compound; symmetry; case; method; remark; result
HfGeSe; P4/nmm; Cl substituting for Se, 1 in 16; r²SCAN+D3(BJ); -; calculated gap between the highest occupied and lowest unoccupied levels 0.000 eV
monoclinic AlIn₂ScN₄; No. 10; C_N (next to 2 Al, 3 In and 1 Sc), 1 of 16 replaced; GGA-PBEsol; -; calculated gap between the highest occupied and lowest unoccupied levels 0.000 eV
monoclinic V₂CaO₅; No. 11; -; GGA-PBEsol; -; calculated gap between the highest occupied and lowest unoccupied levels 0.437 eV
rhombohedral InTl₂YBr₆; No. 146; Pb_In, 1 of 4 replaced; DD-r²SCANH; -; "calculated gap between the highest occupied and lowest unoccupied levels 2.585 eV; total magnetization of the cell 1 μB; highest spin moment of any atom 0.370 μB"
SnGe3Si10; Cm; -; GGA-PBEsol; doubtful: it relaxed to a cell whose proportions differ from the given one's by over 8%; calculated gap between the highest occupied and lowest unoccupied levels 0.153 eV
rhombohedral NiPtSr₂O₆; No. 148; Pd_Ni, 1 of 4 replaced; WC; -; calculated gap between the highest occupied and lowest unoccupied levels 0.026 eV
YSc3In2N6; P3m1; neutral F interstitial, 48-atom cell; DFT-LDA; -; calculated gap between the highest occupied and lowest unoccupied levels 0.000 eV
trigonal Ga₃InAs₄; No. 156; neutral In_As (site 2 of 4), calculated in a cell of 32 atoms; HSE; -; calculated gap between the highest occupied and lowest unoccupied levels 0.000 eV